Calculated properties

V_O near the SiO2/Si(001) interface (0.0 Å into the Si from interface 1, total charge 0, reaction: among the atoms of Si-Si + HCl, a step that breaks Si-Si and Cl-H and forms Si-H, Si-H and Si-Cl) was studied in r2SCAN (remark: one path at one site in one model; not checked against measurements), where its energy of the initial state with respect to the neutral site plus free HCl equals 0.67 eV and its final-state energy relative to the isolated neutral site and gas-phase HCl equals 1.21 eV.